Simulation summary

formula	case	functional	remark	result
O at an interstitial site in amorphous In-Ga-Zn oxide (In:Ga:Zn = 1:3:6 at. ratio)	EF = E_CBM, μ_O = ½E(O2), peroxide site, bond lengths at q = 0: O(1)–Ga 1.88 Å, O(1)–Zn 2.04 Å, O(2)–Ga 1.99 Å, O(2)–Zn 2.00 Å	HISS	a learned potential made the glass; not checked against measurements, and a related check on crystals missed; a single hole may be bound too weakly; one site in one model; a lower form of another sort isn't counted	formation energy (charge -1) 0.59 eV
CH2C(CH2)N adsorbed on the Si-terminated TaSi2(10-12) surface	-	rev-vdW-DF2	this method missed its lab check	formation energy (against CH4(g), NH3(g) and H2(g)) 2.46 eV
gaseous SiEt2Cl2⁺	doublet, cation of: dichlorodiethylsilane	ωB97X-D3(BJ)	-	Cl-Si-Cl angle 114 degrees
single-silanol-terminated (101) surface of α-cristobalite SiO2 with a hydroxyl density of 4.9 nm⁻²	etch step (*O)3SiF + CH3F(g) → (*O)2SiF2 + *OCH3 (CH3F breaking the Si-O back bond), periodic slab with a lateral area of 1.63 nm²	HSE06-D3(BJ)//r2SCAN+rVV10	-	calculated gap of the thin slab with its surface states (before the step) 7.75 eV; highest occupied level of the slab (before the step, relative to vacuum) -9.15 eV; lowest unoccupied level of the slab (before the step, relative to vacuum) -1.40 eV; calculated gap of the thin slab with its surface states (at the transition state) 4.31 eV; calculated gap of the thin slab with its surface states (with the products adsorbed) 7.11 eV